Simulation summary

monoclinic Au$_{4}$ScY in C2/m, monoclinic
functional: GGA-PBEsol
Au-site bond length averaged over the 10 nearest neighbours: 2.942 Å